1. Si, complex of Zn at a substitutional site and Zn at a substitutional site, charge +1, spin 1/2, about C2h symmetry, nucleus: Si with 3 Si at 2.34 to 2.36 Å and 1 Zn at 2.37 Å, with the most spin, mean of 2 alike: PBEsol on HSE06 geometries (remark: probably depends on the cell's size; sensitive to the k-mesh; the isotropic part lacks core polarization) A_iso(²⁹Si) -25.2 MHz, axial component b of the ²⁹Si hyperfine tensor (A∥ = a + 2b) -10.8 MHz